Simulation summary

Compound & Space group & Method & Remark & Result \\
\hline
Ca$_2$AuGa & Amm2 & r2SCAN & - & DOS at E$_F$ with SOC 0.74 per eV per atom \\
BaAg$_4$Te$_3$ & P4/mmm & r²SCAN+rVV10 & - & band-gap shift per unit pressure -49.2 meV/GPa; computed volume deformation potential of the band gap a$_V$ 2.41 eV; computed volume deformation potential of the minimum direct band gap 2.74 eV; bulk modulus of elasticity 49.0 GPa \\
Y$_4$Si$_7$ & C2/m & r2SCAN & - & average volume of yttrium atoms by Bader partitioning 16.1 Å³; average volume of silicon atoms by Bader partitioning 22.4 Å³ \\
Sr$_3$Pt$_7$Zn$_2$ & R$\bar{3}$m & r2SCAN & - & computed energy band gap 0.00 eV \\
CsRb3Cu2As2 & Pm & r²SCAN+rVV10 & - & C44 19.3 GPa; C55 12.6 GPa; C66 7.6 GPa; C15 -6.0 GPa; C25 6.1 GPa; C35 2.3 GPa \\
PbHg$_2$Cl$_6$ & P$\bar{1}$ & r²SCAN+rVV10 & - & density of states effective mass of holes 3.4 m₀; valence band effective density of states N$_v$ at 300 K 1.6e+20 per cm³; E(VB) − E(VB−1) 0.49 eV \\
K$_2$BaSbF & P4/mmm & HSE06 & - & computed minimum direct energy gap 1.15 eV; computed band gap including spin-orbit coupling 0.93 eV; computed minimum direct band gap with spin-orbit coupling 0.93 eV \\
EuGa$_2$ & P6/mmm & r2SCAN & metallic, and in good metals electrons carry most of the heat & ratio of bulk modulus to shear modulus 1.24; longitudinal speed of sound 3.98 km/s; v$_t$ 2.48 km/s; average sound velocity 2.73 km/s; Debye temp. 283 K; minimum lattice thermal conductivity 0.60 W m⁻¹ K⁻¹ \\